First-principles data

Q: What does rev-vdW-DF2 give for B1 TiC ((001) in-plane biaxial strain of +2.4%, no out-of-plane cell relaxation)?
A: The mean density of states in a window of roughly ±0.2 eV centred on EF is 0.155 states/eV per atom, the ⟨vF⟩ is 5.547 10⁵ m/s, the direction-averaged Drude plasma frequency is 3.451 eV, the free-carrier plasma energy in the ab plane is 3.473 eV, the ωp ∥ c is 3.407 eV and the directionally averaged resistivity–mean free path product is 24.88 10⁻¹⁶ Ω m².